Na3HI2 (space group P4/mmm)
functional: PBE+D3
computed smallest direct gap: 3.361 eV

Al3As2Sb (space group I-4m2), -0.75% uniaxial strain along [001]
functional: AM05
directionally averaged hole effective mass (harmonic mean): 0.209 m_0
energy difference ΔE with respect to the unstrained lattice: 0.286 meV per atom
uniaxial stress σ (positive in tension): -0.468 GPa

TlGaBi2 (space group P4/mmm)
functional: DFT (PBE)
a: 4.831 Å
c lattice constant: 5.051 Å
calculated density: 9.750 g/cm3
average distance from each atom to its closest neighbor: 3.416 Å

rhombohedral Al<sub>2</sub>NP (space group R3m), -3% isotropic strain within the (0001) plane
functional: DFT-LDA
energy difference ΔE with respect to the unstrained lattice: 17.97 meV per atom
⟨σ<sub>∥</sub>⟩ (tension positive): -5.234 GPa

Li2CuSb (space group F-43m)
functional: r2SCAN meta-GGA
lowest Γ-point phonon frequency excluding acoustic modes (imaginary reported as negative): 127.3 cm^-1

θ-TaN
functional: DFT (PBEsol)
remark: without LO-TO splitting
highest-frequency Γ mode without LO–TO splitting: 554 cm^-1

orthorhombic Ge<sub>7</sub>C (space group Pmn2<sub>1</sub>)
functional: r2SCAN meta-GGA
elastic Debye temperature θ<sub>D</sub>: 398.2 K

cubic Se (space group Pm-3m), (001)-plane biaxial strain: +3.6%, cell clamped out of plane
functional: PBE+SOC
remark: doubtful
average v<sub>F</sub>: 13.17 10⁵ m/s
energy difference ΔE with respect to the unstrained lattice: 28.51 meV per atom

trigonal ordered Ge<sub>0.25</sub>Si<sub>0.75</sub>C (space group P3m1)
functional: GW (G0W0@PBE)
computed smallest direct gap: 3.567 eV

trigonal PbZnS<sub>2</sub> (space group P3m1)
functional: optB88-vdW
average volume per atom: 27.3 Å³ per atom

trigonal BaSr<sub>2</sub>Mn<sub>3</sub>O<sub>9</sub> (space group P-3m1)
functional: PET-OMat-S (machine-learned potential)
remark: not the ground state
average volume per atom: 12.1 Å³ per atom

zincite (ZnO), +3% isotropic strain within the (0001) plane
functional: DFT (PBEsol)
a: 3.328 Å
c lattice constant: 5.043 Å
calculated density: 5.586 g/cm3
average distance from each atom to its closest neighbor: 1.992 Å
shortest O–neighbor distance in the first coordination shell: 1.992 Å
maximum first-shell bond length around oxygen: 1.996 Å
experiment: unstrained ZnO (wurtzite, P63mc): a = 3.24, c = 5.18 Å; unstrained ZnO (zincite, P63mc): density 5.606 g/cm³

monoclinic LuTaO<sub>4</sub> (space group P2/c)
functional: PBE+U
computed band gap: 4.31 eV

Ga2Al3SbAs4 (space group I-4m2)
functional: GFN1-xTB (tight binding)
remark: without LO-TO splitting
highest-frequency Γ mode without LO–TO splitting: 371 cm^-1

tetragonal CoAu<sub>3</sub>AgCd<sub>3</sub> (space group P4mm)
functional: r2SCAN meta-GGA
computed band gap: 0.00 eV

hexagonal Ta<sub>3</sub>Te<sub>4</sub> (space group P6<sub>3</sub>/m)
functional: r2SCAN meta-GGA
average volume per atom: 26.2 Å³ per atom

HfZrO4 (space group Pc)
functional: DFT (PBE)
average volume per atom: 11.5 Å³ per atom

rhombohedral ordered AlP<sub>0.5</sub>As<sub>0.5</sub> (space group R3m), (0001)-plane biaxial strain: +2.4%, cell clamped out of plane
functional: r2SCAN meta-GGA
energy difference ΔE with respect to the unstrained lattice: 15.15 meV per atom
⟨σ<sub>∥</sub>⟩ (tension positive): 4.487 GPa

Na3Ag2Cl5 (space group C2/m), +0.75% uniaxial strain along [001]
functional: DFT (PBE)
average volume per atom: 22.6 Å³ per atom

monoclinic Ga<sub>3</sub>PAsSb (space group Cm)
functional: PET-OMat-S (machine-learned potential)
elastic Debye temperature θ<sub>D</sub>: 313.9 K

monoclinic ordered Ge<sub>0.75</sub>Si<sub>0.25</sub>O<sub>2</sub> (space group C2/m), under +0.75% shear between [100] and [010]
functional: DFT (PBEsol)
directionally averaged hole effective mass (harmonic mean): 1.276 m_0
energy difference ΔE with respect to the unstrained lattice: 0.254 meV per atom
τ: 1.208 GPa

MnP-type IrSi (space group Pnma), at a pressure of 2.5 GPa
functional: MS2
density of states within about 0.2 eV of the Fermi energy: 0.367 states/eV per atom

monoclinic Pb<sub>3</sub>SnTi<sub>2</sub>O<sub>9</sub> (space group Cm), [010] axis strained uniaxially by +0.5%
functional: DFT-LDA
remark: doubtful: the cell may not be fully relaxed
average transverse strain: -0.138 %

trigonal TiTaNb<sub>2</sub>N<sub>4</sub> (space group P3m1)
functional: DFT (PBEsol)
density of states within about 0.2 eV of the Fermi energy: 0.261 states/eV per atom